Simulation summary

Within PBEsol, Ti4AlSnC2 in P-6m2 is found to have a calculated band gap of 0.00 eV.

monoclinic Ag3In2GaO6 in C2/m was studied in HSE06, where its calculated band gap equals 1.74 eV.